Computed values

Mn2TaSe6 (space group C2/m) by r2SCAN+rVV10 => magnetic moment 0.76 μB/atom
KLaTiO4 (space group P4/nmm) by HSE06 => magnetic moment 0.00 μB/atom
Ho3ZrN4 (space group Cmmm) by r2SCAN (remark: 4f moments left out) => magnetic moment 0.00 μB/atom
lithium tungstate-IV by r2SCAN => magnetic moment 0.00 μB/atom